According to RPBE//r2SCAN+rVV10, the etch step (*O)2Si(OH)2 + H2O(g) + H2O(g) → (*O)Si(OH)3 + *OH + H2O(g) (H2O breaking the Si-O back bond, with a second H2O as the proton's relay; once the site has reacted with 1 H2O) on a-SiO2 surface with OH coverage of 4.1 nm⁻² (at the Si that starts bonded to O at 1.62, O at 1.63, O at 1.63 and O at 1.64 Å, whose 1.63 Å bond breaks, 1.45 nm² cell) (remark: not checked against measurements; one patch of a glass that a learned potential made; one site of one small amorphous model; the surface is metastable, as it has a lower form) has an energy of co-adsorption of both molecules prior to reaction (exothermic negative) of -0.89 eV, a relative energy of the separated products (separated reactants = 0) of -0.21 eV, an energy of reaction for the most favourable site examined, with reactants and products at infinite separation of -0.51 eV, a reaction energy before product desorption (relative to isolated reactants) of -0.45 eV and a desorption energy of the gas-phase product of 0.25 eV.